DFT results

* Lu2NbO8P in P-42m, no. 111: LDA average electronic part of the relative permittivity 4.491, directionally averaged long-wavelength refractive index 2.119, birefringence n∥ − n⊥ relative to the optic axis 0.097
* LiBaP in P-6m2: r²SCAN (remark: doubtful) average electronic part of the relative permittivity 7.676, directionally averaged long-wavelength refractive index 2.771